When thermal ALD of Ni2Al3 on Al-terminated Ni2Al3(10-11) from NiCl2, then Al(CH3CH(CH2)CH3)3 (doses: 10 Pa for 2 s then 100 Pa for 10 s, with 5 s purges) is calculated with a mean-field microkinetic model on RPBE//rev-vdW-DF2 (worse than guessing on published processes) (remark: this model missed its lab check; growth may be false or begin too cold, as the functionals may put it too far downhill; growth from the precursor alone may be false; no growth of Ni2Al3), the net Al loading per cycle at T = 100 °C is -0.0051 atoms/nm², the net Ni loading per cycle at T = 100 °C is 0.00 atoms/nm², the net Al loading per cycle at T = 200 °C is 0.00 atoms/nm², the net Ni loading per cycle at T = 200 °C is 0.0066 atoms/nm², the net Al loading per cycle at T = 300 °C is 0.00 atoms/nm² and the net Ni loading per cycle at T = 300 °C is 0.00 atoms/nm².

We ran a mean-field microkinetic model on r2SCAN+rVV10//rev-vdW-DF2 (worse than guessing on published processes) on thermal ALD of CuAl2 on Al-terminated θ-CuAl2(001) from [Cu(Me-amd)]2, then AlI3, then H2 (doses: 10 Pa for 2 s then 100 Pa for 10 s then 100 Pa for 10 s, with 5 s purges, Me-amd: N,N'-dimethylacetamidinate) (remark: this model missed its lab check; growth from the precursor alone may be false; the precursor already loosens a ligand as it lands; the model has no sink for the precursor's carbon, so any that stays limits growth; saturation is unsure, as dense layers rebuild the surface; no growth of CuAl2, with solid AlN favoured; that may be false, as this functional puts deposition too far uphill; not yet steady) and found that its net Al loading per cycle at T = 400 °C is 0.011 atoms/nm² and its net Cu loading per cycle at T = 400 °C is 0.0073 atoms/nm².